Computed values

Task: estimate the PW91+U result for CaCdO2 [P4/mmm].
Answer: D(EF) 0.098 states/eV per atom

Task: estimate the CHGNet 0.3.0 (machine-learned potential) result for stannite Cu2ZnGeS4 [I-42m].
Answer: mean atomic volume 19.0 A^3/atom

Q: What does PBE give for aluminum lead oxide (AlPbO₂) [P6₃/mmc]?
A: The density of states N(E) averaged over approximately EF ± 0.2 eV is 0.261 states/eV per atom.

Q: What does PBE give for gold copper oxide (AuCu₃O₂) [R-3m]?
A: The mean atomic volume is 14.6 A^3/atom.